At the transition-state theory on r²SCAN+rVV10 level, a single Pd adatom at a B step (with a triangular microfacet) of Au(111) (remark: this method missed its lab check on barriers) shows a single-path rate of terrace migration by hopping at 25 °C of 1.1e+11 s⁻¹.
According to transition-state theory on PBEsol with r²SCAN+rVV10's prefactor, a single Co adatom at an A step (with a square microfacet) of Mg(0001) (remark: the same calculation in r2SCAN+rVV10 missed its lab check on barriers; the adatom is metastable, as it's lower once it enters or rearranges the surface; only a scale, as the barrier is under 3 kT) has a single-path rate of terrace migration by hopping at 25 °C of 1.2e+11 s⁻¹, a single-path rate of terrace migration by hopping at 100 °C of 2e+11 s⁻¹, a single-path rate of terrace migration by hopping at 250 °C of 3.7e+11 s⁻¹ and a single-path rate of terrace migration by hopping at 400 °C of 5.2e+11 s⁻¹.
At the transition-state theory on r²SCAN+rVV10 level, a single Fe adatom at an A step (with a square microfacet) of Ag(111) (remark: this method missed its lab check on barriers) shows a single-path rate of terrace migration by hopping at 25 °C of 6.9e+10 s⁻¹.
According to transition-state theory on RPBE with r²SCAN+rVV10's prefactor, a single Sb adatom at a close-packed step of W(110) (remark: the same calculation in r2SCAN+rVV10 missed its lab check on barriers) has a single-path rate of terrace migration by hopping at 25 °C of 62 s⁻¹, a single-path rate of terrace migration by hopping at 100 °C of 8000 s⁻¹, a single-path rate of terrace migration by hopping at 250 °C of 2.1e+06 s⁻¹ and a single-path rate of terrace migration by hopping at 400 °C of 4.4e+07 s⁻¹.
At the transition-state theory on r²SCAN+rVV10 with RPBE's prefactor level, a single Zn adatom at a close-packed step of fcc Co(100) (remark: this method missed its lab check on barriers) shows a single-path rate of terrace migration by hopping at 25 °C of 960000 s⁻¹, a single-path rate of terrace migration by hopping at 100 °C of 2e+07 s⁻¹, a single-path rate of terrace migration by hopping at 250 °C of 6.2e+08 s⁻¹ and a single-path rate of terrace migration by hopping at 400 °C of 4.2e+09 s⁻¹.
According to transition-state theory on RPBE with PBEsol's prefactor, a single Au adatom at an A step (with a square microfacet) of Pt(111) (remark: the same calculation in r2SCAN+rVV10 missed its lab check on barriers; only a scale, as the barrier is under 3 kT) has a single-path rate of terrace migration by hopping at 400 °C of 1.1e+11 s⁻¹.
According to transition-state theory on PBEsol, a single Mn adatom at an A step (with a square microfacet) of Hf(0001) (remark: the same calculation in r2SCAN+rVV10 missed its lab check on barriers; functionals disagree on its spin; only a scale, as the barrier is under 3 kT) has a single-path rate of terrace migration by hopping at 25 °C of 8e+10 s⁻¹, a single-path rate of terrace migration by hopping at 100 °C of 1.5e+11 s⁻¹, a single-path rate of terrace migration by hopping at 250 °C of 2.9e+11 s⁻¹ and a single-path rate of terrace migration by hopping at 400 °C of 4.2e+11 s⁻¹.
According to transition-state theory on r²SCAN+rVV10 with RPBE's prefactor, a single Pt adatom at an A step (with a square microfacet) of Ni(111) (remark: this method missed its lab check on barriers; only a scale, as the barrier is under 3 kT) has a single-path rate of terrace migration by hopping at 250 °C of 8.3e+10 s⁻¹ and a single-path rate of terrace migration by hopping at 400 °C of 1.6e+11 s⁻¹.